DFT results

When the (110) facet of CHf₂N₂Nb [I4mm] (11.2 Å thick film) is calculated with HSE06, the work function is 2.68 eV. When ordered LaZnSi₀.₇₅Ge₀.₂₅ [Imm2] is calculated with r2SCAN, the polycrystalline transverse sound velocity is 3.211 km s⁻¹ and the Debye temperature derived from elastic moduli is 372.7 K. We ran HSE06 on a neutral Te vacancy in Pb3Se2Te [P2/m] (24-atom cell, from the pure elements) (remark: doubtful: it includes the strain energy of another functional's geometry) and found that its formation enthalpy is 2.09 eV. We ran HSE06 on the (100) surface of Fe8Si [I4/mmm] (10.9 Å film) and found that its average DOS within approximately ±0.2 eV of the Fermi level is 0.365 states/eV per atom, its near-EF spin polarization is -42.91 % and its largest local spin magnetic moment μ_spin is 3.299 μB. We ran r2SCAN-L on Ag₄AlSc₅ [P4/mmm] (remark: doubtful: it includes the strain energy of another functional's geometry) and found that its enthalpy of formation is -0.27 eV per atom. We ran HISS+SOC on the (001) facet of N₃Sr₂V [C2/c] (12.2 Å thick film) and found that its calculated lowest direct band-gap energy E_dir is 3.309 eV. When La-site Sr (next to 6 La, 2 Mg and 6 Zn) in ordered Mg₀.₂₅Zn₀.₇₅La [Pmmm] (1 out of 16) is calculated with r2SCAN, the energy of substitution is 0.36 eV. When Mg-site Mo in wurtzite MgTe [P6₃mc] (1 out of 24) is calculated with PBEsol, the net spin magnetisation per cell is 4 μB and the largest local spin magnetic moment μ_spin is 2.760 μB.